First-principles data

Q: What does DFT (LDA) give for the (11-20) surface of YInSnBr6 [P312] (3.7 Å film) (remark: doubtful: it includes the strain energy of another functional's geometry)?
A: The E_surf is 0.33 J/m2.

Q: What does HSE12s give for the (010) surface of Ba2RuO2Se2 [C2/m] (4.0 Å film) (remark: doubtful: it includes the strain energy of another functional's geometry)?
A: The E_surf is 0.56 J/m2.

Q: What does EAM (force field) give for Pd2Au(001) [C2/c] (9.2 Å thick film)?
A: The E_surf is 1.30 J/m2.

Task: estimate the PET-OMat-S (machine-learned potential) result for CePd2In(10-10) [P6_3/mmc] (4.0 Å thick film).
Answer: E_surf 0.88 J/m2

Q: What does DFT (PBEsol) give for Zr3RhN(110) [Cmcm] (12.5 Å thick film)?
A: The E_surf is 2.16 J/m2.

Task: estimate the r²SCAN+D3(BJ) result for ScZr5N6(010) [C2/m] (9.6 Å thick film).
Answer: E_surf 3.36 J/m2

Q: What does PET-OMat-S (machine-learned potential) give for Nb5CrMn4(110) [P4/mmm] (6.4 Å thick film)?
A: The E_surf is 2.42 J/m2.

Q: What does hybrid DFT (HSE06) give for the (110) surface of FeSi2 [P4/mmm] (5.7 Å film) (remark: doubtful: it includes the strain energy of another functional's geometry)?
A: The E_surf is 2.32 J/m2.

Q: What does SevenNet-0 (machine-learned potential) give for NpFe2Si2(100) [I4/mmm] (7.8 Å thick film)?
A: The E_surf is 1.89 J/m2.

Q: What does LDA (VWN) give for cubic BaF2(110) [Fm-3m] (10.9 Å thick film) (remark: doubtful: it includes the strain energy of another functional's geometry)?
A: The E_surf is 0.54 J/m2.
As measured, BaF2 (fluorite, Fm-3m) has a surface energy of 0.28 J/m² (controlled cleavage).

Q: What does DFT (LDA) give for InCdBr3(010) [Pnma] (8.1 Å thick film) (remark: doubtful: it includes the strain energy of another functional's geometry)?
A: The E_surf is 0.33 J/m2.

Task: estimate the SevenNet-l3i5 (machine-learned potential) result for SrCrMn2F8(100) [Cmmm] (10.5 Å thick film) (remark: not the ground state).
Answer: E_surf 0.37 J/m2

Task: estimate the PET-MAD-S 1.6 (machine-learned potential) result for the (100) surface of LaNiCuSi2 [I-4m2] (4.1 Å film).
Answer: E_surf 1.47 J/m2

Q: What does HISS give for Sr2PdNiAs4(110) [Amm2] (7.8 Å thick film) (remark: doubtful: it includes the strain energy of another functional's geometry)?
A: The E_surf is 0.69 J/m2.

Task: estimate the DFT (r2SCAN) result for RhCo3Pt(11-20) [R3m] (3.9 Å thick film).
Answer: E_surf 2.25 J/m2

Q: What does PET-OMat-S (machine-learned potential) give for Ti2Nb2CN3(010) [C2/m] (7.6 Å thick film)?
A: The E_surf is 2.49 J/m2.